Computed values

formula & symmetry & case & method & result \\
\hline
Fe3CoPtNi & P3m1, no. 156 & ε_biax = -1.5% in the (0001) plane & EAM (force field) & energy relative to the unstrained cell 6.957 meV/atom; mean in-plane stress, positive in tension -6.603 GPa \\
LiMgAs & F-43m & -0.75% uniaxial strain along [001] & MS2 & energy relative to the unstrained cell 0.320 meV/atom; uniaxial stress, positive in tension -0.678 GPa \\
Y3Ru & Pnma, no. 62 & ε_biax = -2% in the (001) plane & DFT-PBEsol & energy relative to the unstrained cell 7.304 meV/atom; mean in-plane stress, positive in tension -2.249 GPa \\
Ce3ZrO8 & C2/c, no. 15 & ε_biax = +3.6% in the (010) plane & DFT-PBEsol & energy relative to the unstrained cell 34.21 meV/atom; mean in-plane stress, positive in tension 10.99 GPa \\
ordered Ga0.5Al0.5N & P3m1, no. 156 & uniaxial ε_[0001] = +2%, ε⊥ = 0 & SevenNet-l3i5+D3(BJ) (machine-learned potential) & energy relative to the unstrained cell 4.902 meV/atom; uniaxial stress, positive in tension 7.099 GPa \\
B4 zinc monoxide & - & under uniaxial strain of +1.5% in the [0001] direction & DFT-PBEsol & energy relative to the unstrained cell 1.151 meV/atom; uniaxial stress, positive in tension 2.239 GPa \\
K3W4O12 & Im-3m, no. 229 & uniaxial ε_[001] = +2%, ε⊥ = 0 & PET-MAD-S 1.6 (machine-learned potential) & energy relative to the unstrained cell 5.961 meV/atom; uniaxial stress, positive in tension 7.467 GPa \\
ordered In0.6Al0.4As & Cm, no. 8 & ε_biax = -1.5% in the (001) plane & SevenNet-0 (machine-learned potential) & energy relative to the unstrained cell 3.020 meV/atom; mean in-plane stress, positive in tension -1.198 GPa \\
beta-Fe2PO5 & - & ε_biax = +2% in the (001) plane & MACE-MPA-0 (machine-learned potential) & energy relative to the unstrained cell 6.305 meV/atom; mean in-plane stress, positive in tension 4.211 GPa \\
ordered Cd0.5Hg0.5S0.5Te0.5 & P3m1, no. 156 & +2% biaxial (0001) strain at constant perpendicular cell length & Stillinger-Weber (force field) & energy relative to the unstrained cell 8.565 meV/atom; mean in-plane stress, positive in tension 2.305 GPa \\
C54 TiSi2 & Fddd & -1.2% biaxial strain in the (001) plane & PET-OMAD-S (machine-learned potential) & energy relative to the unstrained cell 3.826 meV/atom; mean in-plane stress, positive in tension -3.779 GPa \\
LiLa4CuO8 & Cmmm, no. 65 & under uniaxial strain of +2.4% in the [100] direction & DFT (LDA) & energy relative to the unstrained cell 3.755 meV/atom; uniaxial stress, positive in tension 4.138 GPa \\